Computed values

- titanium ditelluride, freestanding sheet: rSCAN computed band gap 0.00 eV
- ordered Si0.5Ge0.5 (Pmma), (4+4) SL: DFT (PBEsol) computed band gap 0.25 eV; vs expt.: Si0.5Ge0.5 (alloy, amorphous): optical gap 1.43 eV (film, hydrogenated a-Si,Ge:H, about 50 at.% Ge, magnetron sputtered, Tauc plot)
- FePdNi2 (Pmm2): LAK computed band gap 0.00 eV
- tin disulfide, freestanding sheet: PBE+D3(BJ) computed band gap 1.56 eV
- Cd2K2PSb (P3m1): DFT (PBE) computed band gap 0.00 eV
- AsBrZr, freestanding sheet, bilayer, one layer rotated by 180°, As directly above Br: PBE+D3(BJ) computed band gap 1.21 eV
- Ge2N2O (Cmc21): DFT (PBE) computed band gap 2.49 eV
- ordered Ta0.5Nb0.5N (Pmm2), (4+4) SL: DFT (PBE) (remark: doubtful: the k-points may have missed a band edge, or a crossing of bands) computed band gap 0.49 eV